Calculated properties

At the r2SCAN+rVV10 level, ZnInF3 (Cmcm) shows a V/N of 14.5 Å^3/atom.
According to DFT-r2SCAN, Pr2Co7B3 (#191) has a mass per unit volume of 8.32 g/cm³.
At the r2SCAN+rVV10 level, Ba2Ca2BiPO (#107) shows a ΔE_hull of 21 meV/atom, an atomisation energy per atom of 4.40 eV/atom, a mass per unit volume of 5.13 g/cm³ and a formation energy per atom including spin-orbit coupling of -1.845 eV/atom.
At the DFT-r2SCAN level, CaCu2P2 (#129) shows a ΔEf of -0.63 eV/atom.